## ordered Ga₀.₄Al₀.₆As₀.₂Sb₀.₈ (100) in Imm2, No. 44, 6.5 Å thin film
PBE results
⟨dNN⟩: 2.630 Å
z_max − z_min of the slab's atomic positions: 4.946 Å
shortest interatomic distance d_min: 2.473 Å

## Ga₂AlN₃ (gallium aluminum nitride) in P3m1, No. 156, (11-20) surface, 4.8 Å thin film
PBE results
⟨dNN⟩: 1.863 Å
z_max − z_min of the slab's atomic positions: 3.343 Å
shortest interatomic distance d_min: 1.807 Å

## ordered In₀.₅Al₀.₅P₀.₅As₀.₅ (11-20) in P3m1, No. 156, 4.1 Å thin film
PBEsol results
⟨dNN⟩: 2.387 Å
z_max − z_min of the slab's atomic positions: 2.854 Å
shortest interatomic distance d_min: 2.309 Å

## Fe₂PtNi₉ intermetallic in P-3m1, No. 164, (0001) surface, 12.4 Å thin film
PBE results
⟨dNN⟩: 2.499 Å
z_max − z_min of the slab's atomic positions: 10.32 Å
shortest interatomic distance d_min: 2.472 Å

## BaSiN₂ (001) in Cmce, No. 64, 11.5 Å thin film
PBE results
⟨dNN⟩: 1.979 Å
z_max − z_min of the slab's atomic positions: 10.16 Å
shortest interatomic distance d_min: 1.653 Å

## AlV in P-6m2, (11-20) surface, 5.5 Å film
PBEsol results
⟨dNN⟩: 2.512 Å
z_max − z_min of the slab's atomic positions: 4.179 Å
shortest interatomic distance d_min: 2.391 Å

## Ti₂CO₂ in I-4m2, No. 119, free-standing 2D crystal, 1-layer
PBE+D3(BJ) results
⟨dNN⟩: 1.878 Å
height difference Δz between the highest and lowest atoms: 4.205 Å
lattice parameter a: 3.240 Å

## HfMo₂Si₆ (hafnium molybdenum silicide) in C222, No. 21, (001) surface, 6.5 Å thin film
r2SCAN results
⟨dNN⟩: 2.522 Å
z_max − z_min of the slab's atomic positions: 4.460 Å
shortest interatomic distance d_min: 2.467 Å

## PdNi₂ intermetallic in Immm, No. 71, (010) surface, 8.8 Å thin film
PBEsol results
⟨dNN⟩: 2.472 Å
z_max − z_min of the slab's atomic positions: 7.145 Å
shortest interatomic distance d_min: 2.428 Å

## rock-salt InN in Fm-3m, (001) surface, 9.3 Å film
PBEsol results
⟨dNN⟩: 2.305 Å
z_max − z_min of the slab's atomic positions: 6.949 Å
shortest interatomic distance d_min: 2.302 Å

## ordered Hf₀.₅Zr₀.₅Si, (001)-cut slab, around 12 Å in thickness, indices relative to the ordered structure's axes, outermost Zr exchanged for Nb
PBEsol results
⟨dNN⟩: 2.536 Å
height difference Δz between the highest and lowest atoms: 10.89 Å
separation between a replacement atom and the closest atom in the rest of the thin film: 2.497 Å

## Mo5As4 in I4/m, (110) surface, 20.5 Å film
PBE results
⟨dNN⟩: 2.537 Å
z_max − z_min of the slab's atomic positions: 18.56 Å
shortest interatomic distance d_min: 2.483 Å

## rock-salt europium monoxide (001), 5.1 Å thin film
PBE results
⟨dNN⟩: 2.353 Å
z_max − z_min of the slab's atomic positions: 2.569 Å
shortest interatomic distance d_min: 2.353 Å

## 2H epsilon-gallium selenide, free-standing 2D crystal, 2 layers thick
PBE+D3(BJ) results
⟨dNN⟩: 2.461 Å
height difference Δz between the highest and lowest atoms: 12.76 Å
mean layer spacing: 7.949 Å

## SiWN2 in P3m1, (11-20) surface, 7.2 Å film
PBE results
⟨dNN⟩: 1.843 Å
z_max − z_min of the slab's atomic positions: 6.452 Å
shortest interatomic distance d_min: 1.726 Å

## ordered In₀.₃₇₅Ga₀.₆₂₅Se in Cm, No. 8, free-standing 2D crystal, 1-layer
PBE+D3(BJ) results
⟨dNN⟩: 2.515 Å
height difference Δz between the highest and lowest atoms: 5.343 Å
lattice parameter a: 3.868 Å
cell parameter along the b axis: 13.42 Å

## orthorhombic dimolybdenum carbide (001), 5.2 Å thin film
PBEsol results
⟨dNN⟩: 2.035 Å
z_max − z_min of the slab's atomic positions: 3.324 Å
shortest interatomic distance d_min: 2.029 Å

## Cu3Al4 in C2/m, (100) surface, 13.1 Å film
PBE results
⟨dNN⟩: 2.588 Å
z_max − z_min of the slab's atomic positions: 12.41 Å
shortest interatomic distance d_min: 2.525 Å

## YAgSe₂ (yttrium silver selenide) in P3m1, No. 156, (11-20) surface, 6.2 Å thin film
LDA results
⟨dNN⟩: 2.576 Å
z_max − z_min of the slab's atomic positions: 4.398 Å
shortest interatomic distance d_min: 2.468 Å

## ZrGeO4 in I41/a, (001) surface, 10.5 Å film
r2SCAN results
⟨dNN⟩: 1.832 Å
z_max − z_min of the slab's atomic positions: 9.725 Å
shortest interatomic distance d_min: 1.774 Å

## SrPbPI in R3m, No. 160, free-standing 2D crystal, 2 layers thick
rev-vdW-DF2 results
⟨dNN⟩: 2.998 Å
height difference Δz between the highest and lowest atoms: 13.67 Å
mean layer spacing: 8.423 Å

## lithium niobite (LiNbO₂), (11-20) surface, 7.2 Å thin film
PBEsol results
⟨dNN⟩: 1.979 Å
z_max − z_min of the slab's atomic positions: 5.710 Å
shortest interatomic distance d_min: 1.935 Å

## In2GaAlP4 in Cm, (010) surface, 6.0 Å film
r2SCAN results
⟨dNN⟩: 2.392 Å
z_max − z_min of the slab's atomic positions: 4.543 Å
shortest interatomic distance d_min: 2.310 Å

## TiSSe in R3m, No. 160, free-standing 2D crystal, 1-layer
PBE+D3(BJ) results
⟨dNN⟩: 2.473 Å
height difference Δz between the highest and lowest atoms: 3.130 Å
lattice parameter a: 3.377 Å